DFT results

Zr$_{3}$IrPdAuZn$_{3}$ (space group P$\bar{6}$) was studied in r²SCAN, where its elastic constant (C11) equals 220 GPa, its elastic constant (C12) equals 113 GPa, its elastic constant (C13) equals 118 GPa, its elastic constant (C33) equals 167 GPa and its elastic constant (C44) equals 65.0 GPa. Cs$_{3}$PbU$_{3}$Se$_{8}$ (space group R$\bar{3}$m) was studied in r²SCAN+rVV10, where its volume equals 35.1 Å³ per atom. Ca$_{2}$ScZrBi$_{4}$ (space group P2/m) was studied in r²SCAN+rVV10, where its wavelength (dip in reflectance) equals 480 nm and its reflectance (dip in reflectance) equals 33 %. C28H16Cd2N4O8 (space group P-1) was studied in r²SCAN+rVV10 shifted to the HSE06 gap, where its refractive index at 589 nm (at 51° from c) equals 1.63, its refractive index at 589 nm (at 42° from b) equals 1.90 and its refractive index at 589 nm (at 48° from a) equals 2.19. Within r²SCAN+rVV10, C8H8HoNO9 (space group P-1) is found to have a mean electron mass of 4.00 electron masses. Sc$_{3}$Te$_{4}$ (space group Pbam) was studied in r²SCAN+rVV10, where its permittivity at 633 nm (ε1) equals 11 and its permittivity at 633 nm (ε2) equals 7.2. ZnAl$_{2}$ (space group P$\bar{3}$m1) was studied in r²SCAN, where its states at the Fermi level equals 0.33 per eV per atom. EuHP4O12 (space group P-1) was studied in HSE, where its theoretical least direct gap equals 3.84 eV.